DFT results

r2SCAN run on Mn3FeSi4 (manganese iron silicide) in R3 finished: density = 5.96 g cm⁻³, formation energy with respect to competing phases = 21 meV per atom, cohesion energy = 4.44 eV atom⁻¹, N(EF) = 0.29 per eV per atom
r2SCAN run on Ca-Rh-Bi compound Ca3RhBi3 in P2_1/m finished: density = 6.77 g cm⁻³, formation energy with respect to competing phases = 64 meV per atom, cohesion energy = 3.42 eV atom⁻¹, N(EF) = 0.44 per eV per atom